According to transition-state theory on HSE06-D3(BJ)//r2SCAN+rVV10, the reaction Si-H* + MoCl5 → Si-MoCl4* + HCl on hydrogen-terminated silicon (110) surface with one H atom on each topmost Si (supercell area 1.25 nm², p_gas = 10 Pa) (remark: not checked against measurements) has an Arrhenius desorption energy E_des of the gaseous product, T = 250 °C of 0.12 eV and a lg(k_des/s⁻¹) for gaseous product desorption, T = 250 °C of 12.6.
According to transition-state theory on optB88-vdW//r2SCAN+rVV10, the reaction [C8H17O3P]H* + Hf(NMe2)4 → [C8H17O3P]Hf(NMe2)3* + HNMe2 (Hf(NMe2)4 = tetrakis(dimethylamido)hafnium) at a full inhibitor layer of octylphosphonic acid (bound by OctPO3H2 + NH2* → PC8H18O3* + NH3; 4.3 per nm²), less one molecule per cell, on amorphous Si3N4, surface groups: 4.3 NH2/nm² + 4.3 NH/nm² (supercell area 1.16 nm², p_gas = 10 Pa) (remark: not checked against measurements; its edge-sharing tetrahedra may be unusually reactive; one patch of a glass that a learned potential made; the reference layer relaxed to a lower form; the slab has a lower form; with estimated vibrations) has an Arrhenius desorption energy E_des of the gaseous product, T = 250 °C of 0.64 eV and a lg(k_des/s⁻¹) for gaseous product desorption, T = 250 °C of 12.0.
According to transition-state theory on optB88-vdW//r2SCAN+rVV10, the reaction Ru(EtCp)2 → C14H17Ru* + H* (by C-H scission, and then H2O leaves to the gas; Ru(EtCp)2 = bis(ethylcyclopentadienyl)ruthenium) at a full inhibitor layer of (dimethylamino)trimethylsilane (bound by SiMe3(NMe2) + H* → SiC3H9* + C2H7N; 2.7 per nm²) on amorphous MoO3 with 4.1 OH per nm² (a model of molybdenum's native oxide) (1.46 nm² cell, gas at 10 Pa) (remark: not checked against measurements; one patch of a glass that a learned potential made; with estimated vibrations) has an Arrhenius desorption energy E_des of the gaseous product, T = 250 °C of 0.76 eV and a lg(k_des/s⁻¹) for gaseous product desorption, T = 250 °C of 5.3.
According to transition-state theory on r2SCAN+rVV10, the reaction C4H3S* + H2O → thiophene + OH* at a full inhibitor layer of thiophene (bound by thiophene → C4H3S* + ½ H2; 4.7 per nm²) on bare (111) face of copper (supercell area 1.48 nm², p_gas = 10 Pa) (remark: this method missed its lab check on layers' densities and losses; the reference surface relaxed to a lower form; the surface rearranged as it relaxed) has an Arrhenius desorption energy E_des of the gaseous product, T = 250 °C of 0.53 eV, a lg(A/s⁻¹), desorption of the gaseous product, T = 250 °C of 15.8 and a lg(k_des/s⁻¹) for gaseous product desorption, T = 250 °C of 10.7.
At the transition-state theory on ωB97M-V//r2SCAN+rVV10 level, the reaction Mo(CO)6 → Mo(CO)5* + CO on GaN(0001), with OH on three in four of the top Ga atoms and H2O on the rest (1.05 nm² cell, gas at 10 Pa) (remark: not checked against measurements; the polar slab has an unscreened field; the slab has a lower form) shows an Arrhenius desorption energy E_des of the gaseous product, T = 250 °C of 0.10 eV and a lg(k_des/s⁻¹) for gaseous product desorption, T = 250 °C of 12.9.
According to transition-state theory on rev-vdW-DF2//r2SCAN+rVV10, the reaction C2H3O2* + H2 → AcOH + H* at a full inhibitor layer of acetic acid (bound by AcOH → C2H3O2* + H*; 3.2 per nm²) on clean (001) surface of C54-type TiSi2 (supercell area 1.57 nm², p_gas = 10 Pa) (remark: r2SCAN+rVV10 missed its lab check on layers' densities and losses; other bonds change too; the slab has a lower form) has an Arrhenius desorption energy E_des of the gaseous product, T = 250 °C of 0.75 eV and a lg(k_des/s⁻¹) for gaseous product desorption, T = 250 °C of 10.6.
At the transition-state theory on ωB97M-V//r2SCAN+rVV10 level, the reaction O-H* + Ni(dmap)2 → O-Ni(dmap)* + Hdmap (Ni(dmap)2 = bis(1-dimethylamino-2-propoxo)nickel) at a full inhibitor layer of (dimethylamino)trimethylsilane (bound by SiMe3(NMe2) + H* → SiC3H9* + C2H7N; 0.7 per nm²) on amorphous SiO2 with a methylated surface, used as a model of SiOCH, having 2.8 Si-CH3 and 1.4 OH per square nanometer (supercell area 1.45 nm², p_gas = 10 Pa) (remark: not checked against measurements; one patch of a glass that a learned potential made; the slab may have a lower form; with estimated vibrations) shows an Arrhenius desorption energy E_des of the gaseous product, T = 250 °C of 0.93 eV and a lg(k_des/s⁻¹) for gaseous product desorption, T = 250 °C of 10.4.
At the transition-state theory on rev-vdW-DF2//r2SCAN+rVV10 level, the reaction C5H7O2* + H* → Hacac at a full inhibitor layer of acetylacetone (enol) (bound by Hacac + OH* → C5H7O2* + H2O; 2.5 per nm²) on disordered RuO2 layer on Ru(0001), with 3.8 OH per nm² (a model of ruthenium's native oxide) (1.57 nm² cell) (remark: r2SCAN+rVV10 missed its lab check on layers' densities and losses; its electronic state is in doubt; one patch of a glass that a learned potential made; other bonds change too) shows an Arrhenius desorption energy E_des of the gaseous product, T = 250 °C of 0.74 eV and a lg(k_des/s⁻¹) for gaseous product desorption, T = 250 °C of 12.5.
At the transition-state theory on r2SCAN+rVV10 level, the reaction O-H* + MoO2(acac)2 → O-MoO2(acac)* + Hacac (MoO2(acac)2 = bis(acetylacetonato)dioxomolybdenum) on TiN(111) ending in a complete oxygen layer at the would-be nitrogen sites, with every third O atom bonded to H (supercell area 1.62 nm², p_gas = 10 Pa) (remark: not checked against measurements; a structure isn't fully relaxed; other bonds change too) shows an Arrhenius desorption energy E_des of the gaseous product, T = 250 °C of 0.89 eV, a lg(A/s⁻¹), desorption of the gaseous product, T = 250 °C of 19.7 and a lg(k_des/s⁻¹) for gaseous product desorption, T = 250 °C of 11.2.
According to transition-state theory on optB88-vdW//r2SCAN+rVV10, the reaction Ru(tmm)(CO)3 → C7H5O3Ru* + H* (by C-H scission, and then H2O leaves to the gas; Ru(tmm)(CO)3 = tricarbonyl(trimethylenemethane)ruthenium) at a full inhibitor layer of 3-hexyne (bound by hexyne + H* → C6H11*; 2.8 per nm²) on wurtzite CoO(0001) with 5.7 bridging OH per nm² (a model of native cobalt oxide) (supercell area 1.40 nm², p_gas = 10 Pa) (remark: not checked against measurements; this method nearly closes the oxide's gap; with estimated vibrations) has an Arrhenius desorption energy E_des of the gaseous product, T = 250 °C of 1.02 eV and a lg(k_des/s⁻¹) for gaseous product desorption, T = 250 °C of 6.9.
At the transition-state theory on rev-vdW-DF2//r2SCAN+rVV10 level, the reaction O-H* + HfCl4 → O-HfCl3* + HCl on hydroxylated h-La2O3(0001) with 10.0 OH nm⁻² (supercell area 1.20 nm², p_gas = 10 Pa) (remark: not checked against measurements; other bonds change too; the slab has a lower form; the surface has many forms, and lower ones may exist) shows an Arrhenius desorption energy E_des of the gaseous product, T = 250 °C of 0.44 eV and a lg(k_des/s⁻¹) for gaseous product desorption, T = 250 °C of 11.0.
According to transition-state theory on r2SCAN+rVV10, the reaction [C6H6N]* + HfCl4 → Cl* + [C6H6N]HfCl3 at a full inhibitor layer of aniline (bound by aniline + NH2* → C6H6N* + NH3; 3.8 per nm²) on aminated m-HfO2(001) (3.8 μ-NH2 and 3.8 μ-OH per nm²) (supercell area 1.06 nm², p_gas = 10 Pa) (remark: not checked against measurements; in the adsorbed product the ligand only bridges to the surface; the slab has a lower form; with estimated vibrations) has an Arrhenius desorption energy E_des of the gaseous product, T = 250 °C of 1.52 eV, a lg(A/s⁻¹), desorption of the gaseous product, T = 250 °C of 19.3 and a lg(k_des/s⁻¹) for gaseous product desorption, T = 250 °C of 4.6.